β1-Ni3Si: theory against experiment

Formation energy. Calculations give -0.38 eV/atom with the RPA on formation and cohesion (on r2SCAN's orbitals), -0.287 eV/atom with B3LYP, -0.529 eV/atom with PBEsol, -0.448 eV/atom with PET-OMat-S (machine-learned potential), -0.457 eV/atom with PBE, -0.4 eV/atom with PBE0, -0.403 eV/atom with HSE06, -0.578 eV/atom with revPBE+D3, -0.437 eV/atom with r2SCAN, -0.476 eV/atom with HSEsol, -0.547 eV/atom with LDA, -0.51 eV/atom with HSE06+D3, -0.27 eV/atom with r2SCAN0 and -0.455 eV/atom with PW91. In the lab it is -149 kJ/mol, or -0.386 eV/atom (formation enthalpy, 298 K) and -35.5 kcal/mol, or -0.385 eV/atom (formation enthalpy, β', cubic).

Lattice thermal conductivity at 300 K. Calculations give 12 W/(m K) with r2SCAN. Measurements give 18.2 W/(m K) (thermal conductivity, 293 K).